First-principles data

## BiSBr (bismuth thiobromide) in Pnma
r2SCAN+rVV10 results
density: 6.28 g/cm^3
E_compound − E_competing phases: 30 meV per atom
energy of cohesion: 2.99 eV/atom
measured: density = 6.83 g/cm³ (298 K, X-ray)

## WO3 in P6mm
r2SCAN+D4 results
density: 6.37 g/cm^3
E_compound − E_competing phases: 27 meV per atom
measured: WO3 (P21/c): density = 7.16 g/cm³ (crystalline, approximate)

## AlNaSiO4 in Pca21
r2SCAN+rVV10 results
density: 2.61 g/cm^3
E_compound − E_competing phases: 19 meV per atom
energy of cohesion: 5.99 eV/atom
measured: AlNaSiO4 (low carnegieite, triclinic): density = 2.51 g/cm³ (293 K)

## LiTl2IrCl6 in P-3m1
r2SCAN+rVV10 results
density: 5.72 g/cm^3
E_compound − E_competing phases: -20 meV per atom
energy of cohesion: 3.43 eV/atom

## PdLiSb in F-43m
r2SCAN+rVV10 results
density: 6.80 g/cm^3
E_compound − E_competing phases: 60 meV per atom
energy of cohesion: 3.49 eV/atom
total DOS at the Fermi energy: 0.45 per eV per atom

## AlBeB in F-43m
DFT (r2SCAN) results
density: 2.56 g/cm^3
E_compound − E_competing phases: -31 meV per atom
energy of cohesion: 4.61 eV/atom

## NaAs3F10 in P63
DFT (r2SCAN) results
density: 3.36 g/cm^3
E_compound − E_competing phases: -1 meV per atom
energy of cohesion: 3.70 eV/atom

## Hg5BaTe in P4/nmm
r2SCAN+rVV10 results
density: 10.00 g/cm^3
energy of cohesion: 1.75 eV/atom
total DOS at the Fermi energy: 0.20 per eV per atom

## Ti6InSe in Pm-3
DFT (r2SCAN) results
density: 5.83 g/cm^3
energy of cohesion: 4.42 eV/atom
total DOS at the Fermi energy: 1.082 per eV per atom

## C2H in P-3m1
DFT-LDA results
density: 2.30 g/cm^3

## Zn2CaN2 in P-3m1
DFT (r2SCAN) results
density: 5.39 g/cm^3
E_compound − E_competing phases: -96 meV per atom
energy of cohesion: 3.47 eV/atom

## ZnHg6Zr in Fm-3m
DFT (r2SCAN) results
density: 12.95 g/cm^3
E_compound − E_competing phases: 145 meV per atom
energy of cohesion: 1.20 eV/atom
total DOS at the Fermi energy: 0.62 per eV per atom

## Hf2V2AlC2N in P63/mmc
DFT (r2SCAN) results
density: 8.96 g/cm^3
E_compound − E_competing phases: 71 meV per atom
energy of cohesion: 6.71 eV/atom
total DOS at the Fermi energy: 0.26 per eV per atom

## BaRh2B2 in I4/mmm
DFT (r2SCAN) results
density: 6.93 g/cm^3
E_compound − E_competing phases: -44 meV per atom
energy of cohesion: 5.64 eV/atom
total DOS at the Fermi energy: 0.22 per eV per atom

## Hf2BaS4 in P2/m
DFT (r2SCAN) results
density: 6.01 g/cm^3
E_compound − E_competing phases: 85 meV per atom
energy of cohesion: 5.72 eV/atom
total DOS at the Fermi energy: 0.36 per eV per atom

## Al5Cu8Re2 in I4/mmm
r2SCAN+rVV10 results
density: 8.90 g/cm^3
E_compound − E_competing phases: 47 meV per atom
energy of cohesion: 4.72 eV/atom
total DOS at the Fermi energy: 0.28 per eV per atom

## NbTiYO6 in Cm
DFT (r2SCAN) results
density: 4.65 g/cm^3
E_compound − E_competing phases: 31 meV per atom
energy of cohesion: 6.97 eV/atom

## ZrCuKS3 in Cmcm
DFT (PBE) results
density: 3.63 g/cm^3
E_compound − E_competing phases: -95 meV per atom
energy of cohesion: 4.59 eV/atom

## La2O3 (lanthanum sesquioxide) in Cmc21
DFT (r2SCAN) results
density: 6.51 g/cm^3
E_compound − E_competing phases: 26 meV per atom
energy of cohesion: 6.93 eV/atom
measured: La2O3 (P-3m1): density = 6.51 g/cm³ (theoretical full density), cohesive energy = 7.052 eV per atom (heats of formation)

## NaSiB3 in R-3m
DFT (r2SCAN) results
density: 2.35 g/cm^3
E_compound − E_competing phases: -63 meV per atom
energy of cohesion: 5.02 eV/atom

## Na2Ge2Se5 in Cmcm
r2SCAN+rVV10 results
density: 3.97 g/cm^3
E_compound − E_competing phases: 14 meV per atom
energy of cohesion: 3.35 eV/atom
measured: Na2Ge2Se5 (orthorhombic, first modification): density = 4.07 g/cm³ (X-ray density)

## PbPd3H in Pm-3m
DFT (r2SCAN) results
density: 12.51 g/cm^3
E_compound − E_competing phases: 25 meV per atom
energy of cohesion: 3.73 eV/atom
total DOS at the Fermi energy: 0.61 per eV per atom

## PbNi2Lu2 in Cmmm
r2SCAN+rVV10 results
density: 11.63 g/cm^3
E_compound − E_competing phases: -22 meV per atom
energy of cohesion: 4.95 eV/atom
total DOS at the Fermi energy: 0.53 per eV per atom

## GaRbO2 in P-62c
DFT (r2SCAN) results
density: 3.75 g/cm^3
energy of cohesion: 4.31 eV/atom